Simulation summary

1. surface step CH₃CH₂OH* + F* → CH₃CH₂O* + HF* on an Mo(110) slab carrying 10.7 preadsorbed F atoms per nm², 1.12 nm² of surface per periodic cell: RPBE//rev-vdW-DF2 (remark: not checked against measurements; the layer rearranges into a higher form than its reference, and a lower one may exist; an adsorbed state may be short-lived; the layer has a lower arrangement that the search missed) reaction energy (each species adsorbed separately) 0.32 eV
2. bare Ru(0001), reaction EtI → I* + C2H5* (EtI = iodoethane), 1.01 nm² cell: rev-vdW-DF2//r²SCAN+rVV10 (remark: not checked against measurements) reaction energy (from the separated reactants to the adsorbed products) -2.90 eV
3. amorphous SiO₂ with 4.1×10¹⁴ OH/cm², reaction O-[C3H9Si]* + Ir(acac)3 → O-Ir(acac)2* + [C3H9Si]acac (Ir(acac)3 = tris(acetylacetonato)iridium) at a full inhibitor layer of (dimethylamino)trimethylsilane (bound by SiMe3(NMe2) + H* → SiC3H9* + C2H7N; 2.8 per nm²), less one molecule per cell,, cell footprint 1.45 nm²: optB88-vdW//r²SCAN+rVV10 (remark: not checked against measurements; one patch of a glass that a learned potential made; the slab has a lower form) reaction energy (from the separated reactants to the adsorbed products) 1.25 eV, reaction energy (from the separated reactants to the separated products) 2.23 eV